C₁₂H₈CdN₂O₃S₂ (space group P1̄, triclinic) by r2SCAN+rVV10 → bulk over shear modulus 2.32, longitudinal sound speed 3.85 km/s, transverse sound speed 2.01 km/s, mean sound speed 2.25 km/s, Debye temperature 305 K, minimum lattice thermal conductivity 0.91 W/(m K)
AgAsS3 (space group Pnma) by r2SCAN + SOC → valence spin splitting 0.00 meV, valence spin splitting coefficient α 0.00 eV Å, conduction spin splitting 0.00 meV, conduction spin splitting coefficient α 0.00 eV Å
BiCa₂Pt₄Sn₃ (space group P4̄m2, tetragonal) by r2SCAN → electrons per atom (filled shells, Pt 5d) 9.2, band centre from the Fermi level (filled shells, Pt 5d) -3.46 eV, electrons per atom (filled shells, Sn 5s) 1.5, band centre from the Fermi level (filled shells, Sn 5s) -7.85 eV, electrons per atom (filled shells, Sn 5p) 2.9, band centre from the Fermi level (filled shells, Sn 5p) -3.49 eV
Cl₈CsUZn₂ (space group R3̄, rhombohedral) by r2SCAN+U → electron density of states mass 3.8 m_e, effective density of conduction states at 300 K 1.9e+20 per cm³, distance to the next conduction band of its spin 0.03 eV, distance to the conduction bottom of the other spin 0.44 eV, hole density of states mass 29 m_e, effective density of valence states at 300 K 4e+21 per cm³
Au₄Ir₃La₈Ni (space group R3̄m, rhombohedral) by r2SCAN → states at the Fermi level per eV per atom of its element (La 5d) 0.58, states at the Fermi level per eV per atom of its element (La 4f) 0.070, states at the Fermi level per eV per atom of its element (Ni 3d) 0.11, states at the Fermi level per eV per atom of its element (Ir 5d) 0.082, states at the Fermi level per eV per atom of its element (Au 5d) 0.029
Te₈TiV₃ (space group R3̄m, rhombohedral) by r2SCAN+rVV10 → sizes of spin moments (with spin-orbit coupling, V) 1.60 μB, net spin moment (with spin-orbit coupling) 4.27 μB per formula unit
La2ScMg6 (space group P6/mmm) by r2SCAN → bulk modulus 38 GPa
AlY₇ (space group Fm3̄m, cubic) by r2SCAN → states at the Fermi level per eV per atom of its element (Y 4d) 0.67, states at the Fermi level per eV per atom of its element (Al 3p) 0.41
Ir₃Mn (space group Cmmm, orthorhombic) by r2SCAN → electrons per atom (filled shells, Mn 3d) 5.6, band centre from the Fermi level (filled shells, Mn 3d) -3.08 eV, electrons per atom (filled shells, Ir 5d) 7.9, band centre from the Fermi level (filled shells, Ir 5d) -3.61 eV
FeSTe (space group Pmn2₁, orthorhombic) by r2SCAN → volume 17.3 Å³ per atom
Au₂MgNb (space group P4/mmm, tetragonal) by r2SCAN → field gradient Vzz (Mg) 0.03 ×10²¹ V/m², field gradient Vzz (Nb) 4.35 ×10²¹ V/m², field gradient's asymmetry (Nb) 0.00, quadrupole coupling size (Nb) 33.7 MHz, highest NQR line (Nb) 5.61 MHz
La3ZnGa3 (space group C2/m) by r2SCAN → volume 25.6 Å³ per atom
Ba₂N₂NpO₂ (space group I4/mmm, tetragonal) by r2SCAN shifted to the HSE06 gap → refractive index at long wavelengths 2.65, electronic permittivity 7.05, refractive index at 589 nm 2.69, birefringence at long wavelengths 0.491, birefringence at 589 nm 0.352, onset of direct absorption at 1 per μm 1.55 eV
AsBa₄OP (space group Cmcm, orthorhombic) by r2SCAN+rVV10 → volume 31.9 Å³ per atom
Cl₅HRu (space group C2/c, monoclinic) by r2SCAN+rVV10 → mean Bader basin volume (Ru) 12.6 Å³, mean Bader basin volume (H) 2.5 Å³, mean Bader basin volume (Cl) 26.4 Å³
Ag₁₁In₄Mg₉ (space group Cmmm, orthorhombic) by r2SCAN → mean Bader basin volume (Mg) 6.6 Å³, mean Bader basin volume (Ag) 27.2 Å³, mean Bader basin volume (In) 24.6 Å³
spinel cobalt ferrite by r2SCAN+U → mean electron effective mass 1.60 electron masses
CrRh₂Sb (space group I4/mmm, tetragonal) by r2SCAN → states at Fermi level with spin-orbit coupling 0.55 per eV per atom
Pd₃Pt₅ (space group P4/mmm, tetragonal) by r2SCAN → electrons per atom (filled shells, Pd 4d) 9.2, band centre from the Fermi level (filled shells, Pd 4d) -2.82 eV, electrons per atom (filled shells, Pt 5d) 8.9, band centre from the Fermi level (filled shells, Pt 5d) -3.24 eV
C₁₁H₁₀BrF₃N₂O₃S (space group P1̄, triclinic) by r2SCAN+rVV10 → mean electron effective mass 6.60 electron masses
Ta7Al6 (space group R-3m) by r2SCAN → states at Fermi level with spin-orbit coupling 0.61 per eV per atom, cohesive energy with spin-orbit coupling 5.96 eV/atom
B₂CuY₂ (space group Cmmm, orthorhombic) by r2SCAN → electrons per atom (filled shells, Y 4d) 2.1, band centre from the Fermi level (filled shells, Y 4d) -2.30 eV, electrons per atom (filled shells, Cu 3d) 9.7, band centre from the Fermi level (filled shells, Cu 3d) -3.04 eV, electrons per atom (filled shells, B 2p) 2.5, band centre from the Fermi level (filled shells, B 2p) -3.44 eV
C₂GaTaTi₂ (space group P6₃/mmc, hexagonal) by r2SCAN → absorption of a small sphere in water (400 to 700 nm) 14 μm²/μm³, absorption of a small sphere in water (700 to 1350 nm) 4.5 μm²/μm³
GaRhZn₄ (space group C2/c, monoclinic) by r2SCAN → resistivity times mean free path along worst axis 24.9 ×10⁻¹⁶ Ω m²
Se₄Sn₄Te (space group I4/m, tetragonal) by r2SCAN+rVV10 → wavelength (dip in reflectance) 400 nm, reflectance (dip in reflectance) 50 %
Gd₂O₆Te (space group P2₁2₁2₁, orthorhombic) by r2SCAN → elastic constant (C11) 231 GPa, elastic constant (C12) 101 GPa, elastic constant (C13) 106 GPa, elastic constant (C22) 217 GPa, elastic constant (C23) 85.2 GPa, elastic constant (C33) 207 GPa
CaF₉Pb₂Rb₃ (space group P3̄m1, trigonal) by r2SCAN → hole mass (in the ab plane) 1.0 m_e, hole mass (along c) 1.2 m_e
Ce₆In₁₄Pt₁₁ (space group C2/m, monoclinic) by r2SCAN → formation energy -0.84 eV per atom
PdTe₆V₂ (space group C2/m, monoclinic) by r2SCAN+rVV10 → formation energy -0.32 eV per atom
Ni₂NpO₈Pt (space group Cmmm, orthorhombic) by r2SCAN+U → states at Fermi level with spin-orbit coupling 0.42 per eV per atom
Au₃Sb (space group Pmmn, orthorhombic) by r2SCAN → width of hyperbolic range 0.00 eV, mean interband ε2 from 800 to 2500 nm 61
S₁₂Sn₅Ti₃ (space group Pm, monoclinic) by r2SCAN+rVV10 → calculated least direct gap 0.50 eV, calculated band gap with spin-orbit coupling 0.47 eV